Ti2CrCoPt2Al2 (space group P-4m2), neutral Al antisite on the Cr site, calculated in a cell of 32 atoms; PBEsol+DMFT; largest long-lived d-shell local moment in the paramagnetic state: 0.844 Bohr magnetons; largest instantaneous d-shell magnetic moment: 1.790 Bohr magnetons
Al6PAs5 (space group P-4m2), neutral As antisite on the Al site (site 2 of 3), pure-element reservoirs, 48-atom supercell; WC (remark: doubtful: it includes the strain energy of another functional's geometry); ΔE_f: 2.27 eV